DFT results

- tetragonal iridium vanadium oxide IrV2O6 [P42/mnm], wavelength: 633, thickness: 10: r²SCAN flat-surface solar absorptance 64 %, visible light transmission (VLT) at 10 nm film thickness 50 %, hyperbolic bandwidth 0.00 eV, reflectance difference between polarizations at 633 nm 14 points